| compound | space group | functional | result |
|---|---|---|---|
| SrCa₆O(PO₄)₄ | No. 166 | DFT-r2SCAN | hole effective mass m_h* in the (001) plane 9.8 m_e |
| SrZnSb₂ | No. 139 | r²SCAN+rVV10 | average QTAIM charge of Sr 1.40 e; average QTAIM charge of Zn 0.29 e; average QTAIM charge of Sb -0.84 e |
| KCOF3 | P21/c | DFT-r2SCAN | hole effective mass at 2° from the normal to the bc plane 28 m_e |
| terbium diantimonide (TbSb₂) | No. 64 | r²SCAN+rVV10 | reflectivity at 450 nm 41 %; reflectivity at 550 nm 43 %; reflectivity at 633 nm 48 %; reflectivity at 650 nm 50 % |
| La₂Rh₃Cu | No. 166 | DFT-r2SCAN | elastic tensor component C11 181 GPa; elastic tensor component C12 93.5 GPa; elastic tensor component C13 101 GPa; elastic tensor component C33 207 GPa; elastic tensor component C44 23.0 GPa; elastic tensor component C14 8.9 GPa |
| FeNi₆Pt₁₂ | No. 148 | DFT-r2SCAN | density of states at the Fermi level with spin-orbit coupling 1.02 per eV per atom; E_coh (SOC) 5.05 eV atom⁻¹ |
| Na2SrCeCl8 | P2/m | r²SCAN+rVV10 | Bader volume averaged over Na sites 9.4 Å3; Bader volume averaged over Sr sites 19.3 Å3; Bader volume averaged over Ce sites 17.6 Å3; Bader volume averaged over Cl sites 35.5 Å3 |
| calcium manganate (CaMnO₃) | No. 63 | r²SCAN+U | effective electron mass in the c direction 0.58 m_e; m_e* along b 17 m_e; conduction-band effective mass along a 25 m_e |
| GaSiP₃ | No. 62 | DFT-r2SCAN | imaginary dielectric function ε_2 (interband only) at 0.5 eV 0.02; imaginary dielectric function ε_2 (interband only) at 0.75 eV 0.01; imaginary dielectric function ε_2 (interband only) at 1 eV 0.30; imaginary dielectric function ε_2 (interband only) at 1.25 eV 1.3; imaginary dielectric function ε_2 (interband only) at 1.5 eV 3.9; imaginary dielectric function ε_2 (interband only) at 2 eV 7.7 |
| Cr₃AlC₂ | No. 194 | DFT-r2SCAN | free-carrier plasma frequency 3.17 eV; root mean square (RMS) electron velocity on the Fermi surface 2.67 ×10⁵ m/s; ρλ 15.6 ×10⁻¹⁶ Ω m²; ħω_p,min 2.23 eV; ω_p,max 3.55 eV; figure of merit ρλ along the optimal transport axis 12.3 ×10⁻¹⁶ Ω m² |
| ScMnCu4 | F-43m | DFT-r2SCAN | magnetic moment on the manganese atom 4.21 μ_B; magnetic moment on the copper atom 0.06 μ_B |
| BaMg₁₀Au₂ | No. 69 | DFT-r2SCAN | density of states at the Fermi level with spin-orbit coupling 0.52 per eV per atom |
| Ca₃Y₂Sb₃O₁₄ | No. 12 | DFT-r2SCAN | D(E_F) 0.22 per eV per atom |
| CuB₂S₄O₁₆ | No. 2 | DFT-r2SCAN | net magnetization 0.042 T |
| BaAl₂ | No. 129 | DFT-r2SCAN | ΔE_f -0.3 eV atom⁻¹ |
| Ca₃MgCu | No. 11 | DFT-r2SCAN | imaginary dielectric function ε_2 (interband only) at 0.5 eV 79; imaginary dielectric function ε_2 (interband only) at 0.75 eV 45; imaginary dielectric function ε_2 (interband only) at 1 eV 24; imaginary dielectric function ε_2 (interband only) at 1.25 eV 16; imaginary dielectric function ε_2 (interband only) at 1.5 eV 9.7; imaginary dielectric function ε_2 (interband only) at 2 eV 4.9 |